According to HSE06 hybrid DFT, a Zr-for-Si substitution in α-quartz silica in P3_221 (charge state -1, total spin 1/2, approximate point group C2) (remark: a lower, rearranged state exists) has a net spin on all the O atoms of 0.33 electrons, a net spin on all the Si atoms of 0.03 electrons and a net spin on all the Zr atoms of 0.64 electrons.